First-principles data

At the transition-state theory on optB88-vdW//r2SCAN+rVV10 level, the reaction Ru(dmbd)(CO)3 → Ru(dmbd)(CO)3* (between the inhibitors; Ru(dmbd)(CO)3 = tricarbonyl(2,3-dimethylbutadiene)ruthenium) at a full inhibitor layer of butanal (bound by butanal → C4H7O* + ½ H2; 3.8 per nm²), less one molecule per cell, on bare Ru(0001) (1.57 nm² cell, gas at 10 Pa) (remark: not checked against measurements; from a constrained structure, not a true saddle; the inhibitors move aside, over an unknown barrier; the top may be a constrained point on the way into the layer; with estimated vibrations) shows a log10 of the net rate per site in s⁻¹ at 150 °C, ignoring competing reactions of -7.3, a log10 of the net rate per site in s⁻¹ at 250 °C, ignoring competing reactions of -6.4 and a log10 of the net rate per site in s⁻¹ at 350 °C, ignoring competing reactions of -5.8. At the transition-state theory on optB88-vdW//r2SCAN+rVV10 level, the reaction O-H* + Ti(NMe2)4 → O-Ti(NMe2)3* + HNMe2 (Ti(NMe2)4 = tetrakis(dimethylamido)titanium) at a full inhibitor layer of aniline (bound by aniline + OH* → C6H6N* + H2O; 2.7 per nm²) on amorphous TiO$_{2}$ film surface with an areal OH density of 4.1/nm² (1.46 nm² periodic slab, gas held at 10 Pa) (remark: not checked against measurements; a surface atom is drawn up, over an unknown barrier; one patch of a glass that a learned potential made; the top may be a constrained point on the way into the layer; with estimated vibrations) shows a log10 of the net rate per site in s⁻¹ at 150 °C, ignoring competing reactions of 0.8, a log10 of the net rate per site in s⁻¹ at 250 °C, ignoring competing reactions of 1.2 and a log10 of the net rate per site in s⁻¹ at 350 °C, ignoring competing reactions of 0.0. At the transition-state theory on rev-vdW-DF2//r2SCAN+rVV10 level, the reaction Hthd → thd* + H* (by O-H scission, opening one of the surface's Si-O bonds; Hthd = 2,2,6,6-tetramethyl-3,5-heptanedione (enol)) on methylated amorphous SiO$_{2}$ with 2.8 Si-CH$_{3}$/nm² and 1.4 OH/nm² (model of SiOCH) (1.45 nm² periodic slab, gas held at 10 Pa) (remark: this method missed its lab check on sticking probabilities; one patch of a glass that a learned potential made; the product can fall back, so it assumes a further step that takes 1 s; the slab may have a lower form; with estimated vibrations) shows a log10 of the net rate per site in s⁻¹ at 150 °C, ignoring competing reactions of -20.6, a log10 of the net rate per site in s⁻¹ at 250 °C, ignoring competing reactions of -19.7, a log10 of the net rate per site in s⁻¹ at 350 °C, ignoring competing reactions of -19.2 and a log10 of the net rate per site in s⁻¹ at 450 °C, ignoring competing reactions of -18.7. At the transition-state theory on rev-vdW-DF2//r2SCAN+rVV10 level, the reaction C4H11Si* + H* → C4H10 + H2Si* at a full inhibitor layer of butylsilane (bound by SiH3(nBu) + H* → SiC4H11* + H2; 2.7 per nm²) on amorphous Al$_{2}$O$_{3}$ film surface with an areal OH density of 7.2/nm² (supercell area of 1.11 nm²) (remark: r2SCAN+rVV10 missed its lab check on layers' densities and losses; one patch of a glass that a learned potential made; the loss may only thin the layer; the slab has a lower form; with estimated vibrations) shows a log10 of the net rate per site in s⁻¹ at 150 °C, ignoring competing reactions of -5.8, a log10 of the net rate per site in s⁻¹ at 250 °C, ignoring competing reactions of -2.2, a log10 of the net rate per site in s⁻¹ at 350 °C, ignoring competing reactions of 0.2 and a log10 of the net rate per site in s⁻¹ at 450 °C, ignoring competing reactions of 2.0. At the transition-state theory on rev-vdW-DF2//r2SCAN+rVV10 level, the reaction N-H* + Hf(NMe2)4 → N-Hf(NMe2)3* + HNMe2 (Hf(NMe2)4 = tetrakis(dimethylamido)hafnium) at a full inhibitor layer of methanesulfonic acid (bound by MeSO3H + NH2* → CH3SO3* + NH3; 3.4 per nm²) on amorphous Si3N4 with 4.3 NH2 and 4.3 NH per nm² (1.16 nm² cell, gas at 10 Pa) (remark: not checked against measurements; its edge-sharing tetrahedra may be unusually reactive; one patch of a glass that a learned potential made; the slab has a lower form; with estimated vibrations) shows a log10 of the net rate per site in s⁻¹ at 150 °C, ignoring competing reactions of -28.5, a log10 of the net rate per site in s⁻¹ at 250 °C, ignoring competing reactions of -24.2 and a log10 of the net rate per site in s⁻¹ at 350 °C, ignoring competing reactions of -21.3. According to transition-state theory on optB88-vdW//r2SCAN+rVV10, the reaction F* + BuSH → SBu* + HF (BuSH = butanethiol) on HfO$_{2}$ (amorphous, 6.7 surface F per nm²) (1.19 nm² periodic slab, gas held at 10 Pa) (remark: r2SCAN+rVV10 missed its lab check on sticking probabilities; includes a rearrangement of the surface; one patch of a glass that a learned potential made; other bonds change too; the slab has a lower form) has a log10 of the net rate per site in s⁻¹ at 150 °C, ignoring competing reactions of -8.3, a log10 of the net rate per site in s⁻¹ at 250 °C, ignoring competing reactions of -5.2, a log10 of the net rate per site in s⁻¹ at 350 °C, ignoring competing reactions of -4.2 and a log10 of the net rate per site in s⁻¹ at 450 °C, ignoring competing reactions of -3.5. According to transition-state theory on optB88-vdW//r2SCAN+rVV10, the reaction Hf(MeCp)2Me(OMe) → Hf(MeCp)2(OMe)* + Me* (Hf(MeCp)2Me(OMe) = methoxo(methyl)bis(methylcyclopentadienyl)hafnium) at a full inhibitor layer of acetic acid (bound by AcOH → C2H3O2* + ½ H2; 7.4 per nm²) on clean (110) surface of tungsten (1.48 nm² periodic slab, gas held at 10 Pa) (remark: not checked against measurements; from a constrained structure, not a true saddle; its electronic state is in doubt; the final products' energy is unknown; with estimated vibrations) has a log10 of the net rate per site in s⁻¹ at 150 °C, ignoring competing reactions of -78.8, a log10 of the net rate per site in s⁻¹ at 250 °C, ignoring competing reactions of -64.8 and a log10 of the net rate per site in s⁻¹ at 350 °C, ignoring competing reactions of -55.2. At the transition-state theory on r2SCAN+rVV10 level, the reaction Mo(PhEt)2 → Mo(PhEt)* + PhEt* (Mo(PhEt)2 = bis(ethylbenzene)molybdenum) at a full inhibitor layer of acetylacetone (enol) (bound by Hacac → C5H7O2* + ½ H2; 3.3 per nm²) on bare Mo(110) (1.54 nm² cell, gas at 10 Pa) (remark: not checked against measurements; a structure isn't fully relaxed; from a constrained structure, not a true saddle; its electronic state is in doubt; the final products' energy is unknown; the inhibitors move aside, over an unknown barrier; with estimated vibrations) shows a log10 of the net rate per site in s⁻¹ at 150 °C, ignoring competing reactions of -96.8, a log10 of the net rate per site in s⁻¹ at 250 °C, ignoring competing reactions of -78.5 and a log10 of the net rate per site in s⁻¹ at 350 °C, ignoring competing reactions of -66.0. According to transition-state theory on optB88-vdW//r2SCAN+rVV10, the reaction O-H* + HfCl4 → O-HfCl3* + HCl at a full inhibitor layer of acetylacetone (enol) (bound by Hacac + OH* → C5H7O2* + H2O; 3.0 per nm²) on hydroxylated monoclinic ZrO$_{2}$ ($\bar{1}$11) surface with a bridging OH density of 4.5 nm⁻² (1.33 nm² periodic slab, gas held at 10 Pa) (remark: not checked against measurements; from a constrained structure, not a true saddle; with estimated vibrations) has a log10 of the net rate per site in s⁻¹ at 150 °C, ignoring competing reactions of -4.3, a log10 of the net rate per site in s⁻¹ at 250 °C, ignoring competing reactions of -3.6 and a log10 of the net rate per site in s⁻¹ at 350 °C, ignoring competing reactions of -3.0. At the transition-state theory on optB88-vdW//r2SCAN+rVV10 level, the reaction [C8H17S]* + Ru(EtCp)2 → EtCp* + [C8H17S]Ru(EtCp) (Ru(EtCp)2 = bis(ethylcyclopentadienyl)ruthenium) at a full inhibitor layer of 1-octanethiol (bound by OctSH → C8H17S* + ½ H2; 6.1 per nm²) on bare Cu(111) (1.48 nm² cell, gas at 10 Pa) (remark: not checked against measurements; an inhibitor lifts off the surface, over an unknown barrier; from a constrained structure, not a true saddle; the final products' energy is unknown; with estimated vibrations) shows a log10 of the net rate per site in s⁻¹ at 150 °C, ignoring competing reactions of -97.2, a log10 of the net rate per site in s⁻¹ at 250 °C, ignoring competing reactions of -78.8 and a log10 of the net rate per site in s⁻¹ at 350 °C, ignoring competing reactions of -66.2. According to transition-state theory on rev-vdW-DF2//r2SCAN+rVV10, the reaction O-H* + Ru(tmm)(CO)3 → O-Ru(CO)3(tmm·H)* (Ru(tmm)(CO)3 = tricarbonyl(trimethylenemethane)ruthenium) at a full inhibitor layer of butanethiol (bound by BuSH + OH* → C4H9S* + H2O; 5.2 per nm²), less one molecule per cell, on amorphous InGaZnO$_{4}$ film surface with an areal OH density of 6.9/nm² (1.16 nm² periodic slab, gas held at 10 Pa) (remark: not checked against measurements; a higher saddle may lie on the way; from a constrained structure, not a true saddle; one patch of a glass that a learned potential made; the product can fall back, so it assumes a further step that takes 1 s; the slab has a lower form; with estimated vibrations) has a log10 of the net rate per site in s⁻¹ at 150 °C, ignoring competing reactions of -40.6, a log10 of the net rate per site in s⁻¹ at 250 °C, ignoring competing reactions of -35.4 and a log10 of the net rate per site in s⁻¹ at 350 °C, ignoring competing reactions of -31.9. At the transition-state theory on r2SCAN+rVV10 level, the reaction SiH3(NSi2H6) → SiH2(NSi2H6)* + H* on bare TiN(100) slab (1.16 nm² periodic slab, gas held at 10 Pa) (remark: this method missed its lab check on sticking probabilities; assumes that the H is carried off; with estimated vibrations) shows a log10 of the net rate per site in s⁻¹ at 150 °C, ignoring competing reactions of 2.8, a log10 of the net rate per site in s⁻¹ at 250 °C, ignoring competing reactions of 4.2, a log10 of the net rate per site in s⁻¹ at 350 °C, ignoring competing reactions of 4.2 and a log10 of the net rate per site in s⁻¹ at 450 °C, ignoring competing reactions of 3.7. At the transition-state theory on optB88-vdW//r2SCAN+rVV10 level, the reaction O-H* + HfCl4 → O-HfCl3* + HCl at a full inhibitor layer of acetylacetone (enol) (bound by Hacac + OH* → C5H7O2* + H2O; 2.5 per nm²) on amorphous RuO$_{2}$ film on Ru(0001) bearing 3.8 OH/nm² (model of the native oxide on Ru) (1.57 nm² periodic slab, gas held at 10 Pa) (remark: not checked against measurements; from a constrained structure, not a true saddle; its electronic state is in doubt; one patch of a glass that a learned potential made; the true top may be higher; with estimated vibrations) shows a log10 of the net rate per site in s⁻¹ at 150 °C, ignoring competing reactions of 4.1, a log10 of the net rate per site in s⁻¹ at 250 °C, ignoring competing reactions of 4.1 and a log10 of the net rate per site in s⁻¹ at 350 °C, ignoring competing reactions of 4.1. According to transition-state theory on ωB97M-V//r2SCAN+rVV10, the reaction GeH4 → GeH3* + H* (with the H going to the surface's N or O, opening one of the surface's Si-N bonds) on amorphous Si$_{2}$N$_{2}$O surface terminated with 1.7 NH$_{2}$, 3.4 OH and 3.4 NH groups per nm² (1.18 nm² periodic slab, gas held at 10 Pa) (remark: r2SCAN+rVV10 missed its lab check on sticking probabilities; an unconfirmed saddle; its edge-sharing tetrahedra may be unusually reactive; one patch of a glass that a learned potential made; the product can fall back, so it assumes a further step that takes 1 s; the slab has a lower form; with estimated vibrations) has a log10 of the net rate per site in s⁻¹ at 150 °C, ignoring competing reactions of -17.5, a log10 of the net rate per site in s⁻¹ at 250 °C, ignoring competing reactions of -14.0, a log10 of the net rate per site in s⁻¹ at 350 °C, ignoring competing reactions of -11.8 and a log10 of the net rate per site in s⁻¹ at 450 °C, ignoring competing reactions of -11.7.